First-principles data

With one-shot HSE06 on r2SCAN+rVV10 orbitals and geometries, we obtain for an m-Hf0.5Zr0.5O2 (111) slab in vacuum (P21/c, 6 cation layers) (Gd-doped on Hf sites, 2 Gd and 1 O vacancy per 49 Å² cell, Hf and Zr alternating by plane, bare, dopants in the outermost cation layer) (remark: not checked against measurements) a solution energy with chemical potentials set by bixbyite-type Gd2O3 and m-HfO2 of -0.379 eV per Gd. With LDA on r2SCAN+rVV10 geometries, we obtain for a vacuum-separated ZrO2 (101) slab containing 6 cation planes and constructed from the tetragonal structure (space group P42/nmc) (hkl with respect to a = 3.6 Å, b = 3.6 Å, c = 5.2 Å, both faces with 2 adsorbed H2O, 2 Gd on Zr sites and 1 O vacancy per 45 Å² supercell, dopants at the film centre) (remark: not checked against measurements) a solution energy with chemical potentials set by bixbyite-type Gd2O3 and m-ZrO2 of -0.290 eV per Gd. With PBEsol on r2SCAN+rVV10 geometries, we obtain for an unsupported 6-cation-layer slab model of the (111) surface of cubic fluorite CeO2 (Fm-3m) (1×2 lateral cell (102 Å²), no adsorbates, 2 substitutional Gd at Ce sites and 1 V_O, dopants in the subsurface cation layer) (remark: not checked against measurements) a solution energy (taking up bixbyite Gd2O3 and giving off fluorite CeO2) of 0.130 eV per Gd and an E_vac offset change vs. undoped film (dopant-side face − far face) of -0.38 eV. Calculations on an m-HfO2 (-111) slab in vacuum (P21/c, 6 cation layers) (clean film with 2 Gd on the Hf sublattice and 1 O vacancy per cell (A = 44 Å²), Gd in the second-outermost cation layer) with one-shot HSE06 on r2SCAN+rVV10 orbitals and geometries (remark: not checked against measurements; includes a move of the O vacancy to the surface) yield a solution energy with chemical potentials set by bixbyite-type Gd2O3 and m-HfO2 of 0.317 eV per Gd.